Computed values

[r2SCAN+rVV10] S1 Se1 Sn1 (No. 12): Sn 5s orbital occupancy per atom = 1.2, normalized first moment of the occupied Sn 5s projected density of states about the VBM = -7.63 eV, Sn 5p orbital occupancy per atom = 2.0, Se 4p orbital occupancy per atom = 4.4, normalized first moment of the occupied Se 4p projected density of states about the VBM = -1.93 eV, S 3p orbital occupancy per atom = 4.6
[r2SCAN] DyRu2P2 (I4/mmm): Dy 5d orbital occupancy per atom = 2.2, centre of gravity of the occupied Dy 5d states with respect to the Fermi energy = -3.41 eV, Ru 4d orbital occupancy per atom = 7.4, centre of gravity of the occupied Ru 4d states with respect to the Fermi energy = -3.29 eV, P 3p orbital occupancy per atom = 3.4, centre of gravity of the occupied P 3p states with respect to the Fermi energy = -5.57 eV
[r2SCAN] Cu14 Ga1 In1 (No. 123): Ga 4s orbital occupancy per atom = 1.4, centre of gravity of the occupied Ga 4s states with respect to the Fermi energy = -7.00 eV, Ga 4p orbital occupancy per atom = 2.8, centre of gravity of the occupied Ga 4p states with respect to the Fermi energy = -4.08 eV
[r2SCAN] SrLa3In2 (Pmm2): In 5p orbital occupancy per atom = 2.5, centre of gravity of the occupied In 5p states with respect to the Fermi energy = -1.09 eV
[r2SCAN] RaPb(BO3)2 (R-3): O 2p orbital occupancy per atom = 5.0, normalized first moment of the occupied O 2p projected density of states about the VBM = -2.43 eV
[r2SCAN] Al1 Au3 Ca1 In1 (No. 15): Al 3p orbital occupancy per atom = 2.3, centre of gravity of the occupied Al 3p states with respect to the Fermi energy = -4.04 eV
[r2SCAN+rVV10] Cs3OCl (Pnma): Cs 5p orbital occupancy per atom = 5.9, normalized first moment of the occupied Cs 5p projected density of states about the VBM = -8.65 eV, O 2p orbital occupancy per atom = 5.4, normalized first moment of the occupied O 2p projected density of states about the VBM = -0.23 eV, Cl 3p orbital occupancy per atom = 5.8, normalized first moment of the occupied Cl 3p projected density of states about the VBM = -3.58 eV
[r2SCAN] TiCuP2 (P4/nmm): Ti 3d orbital occupancy per atom = 3.0, centre of gravity of the occupied Ti 3d states with respect to the Fermi energy = -3.00 eV, Cu 3d orbital occupancy per atom = 9.7, centre of gravity of the occupied Cu 3d states with respect to the Fermi energy = -4.08 eV, P 3p orbital occupancy per atom = 3.8, centre of gravity of the occupied P 3p states with respect to the Fermi energy = -4.84 eV
[r2SCAN] Al1 Ir1 O6 Ru1 (No. 163): O 2p orbital occupancy per atom = 4.9, centre of gravity of the occupied O 2p states with respect to the Fermi energy = -4.65 eV
[r2SCAN+rVV10] Ba2 Ni1 Sb2 (No. 72): Ba 5p orbital occupancy per atom = 6.0, centre of gravity of the occupied Ba 5p states with respect to the Fermi energy = -13.72 eV, Ni 3d orbital occupancy per atom = 8.9, centre of gravity of the occupied Ni 3d states with respect to the Fermi energy = -1.55 eV, Sb 5s orbital occupancy per atom = 1.8, centre of gravity of the occupied Sb 5s states with respect to the Fermi energy = -8.90 eV
[r2SCAN] Ba1 Gd2 O5 Pt1 (No. 127): Ba 5p orbital occupancy per atom = 5.9, normalized first moment of the occupied Ba 5p projected density of states about the VBM = -11.88 eV, Gd 5d orbital occupancy per atom = 1.3, normalized first moment of the occupied Gd 5d projected density of states about the VBM = -3.40 eV, Gd 4f orbital occupancy per atom = 7.1, normalized first moment of the occupied Gd 4f projected density of states about the VBM = -3.35 eV
[r2SCAN+U] Ca5 Ga2 Mn4 O16 Sr1 (No. 6): O 2p orbital occupancy per atom = 5.1, centre of gravity of the occupied O 2p states with respect to the Fermi energy = -3.49 eV
[r2SCAN] Sc1 Ti5 (No. 189): Sc 3d orbital occupancy per atom = 2.0, centre of gravity of the occupied Sc 3d states with respect to the Fermi energy = -1.30 eV, Ti 3d orbital occupancy per atom = 2.9, centre of gravity of the occupied Ti 3d states with respect to the Fermi energy = -1.17 eV
[r2SCAN] Ge1 Ni1 Pd1 (No. 129): Ge 4p orbital occupancy per atom = 2.9, centre of gravity of the occupied Ge 4p states with respect to the Fermi energy = -4.73 eV
[r2SCAN] In7 Pt2 Zr1 (No. 139): In 5p orbital occupancy per atom = 2.0, centre of gravity of the occupied In 5p states with respect to the Fermi energy = -3.84 eV
[r2SCAN+rVV10] C11H12ClNO3 (No. 2): C 2p orbital occupancy per atom = 2.8, normalized first moment of the occupied C 2p projected density of states about the VBM = -4.50 eV, H 1s orbital occupancy per atom = 0.7, normalized first moment of the occupied H 1s projected density of states about the VBM = -4.99 eV, O 2p orbital occupancy per atom = 4.4, normalized first moment of the occupied O 2p projected density of states about the VBM = -3.29 eV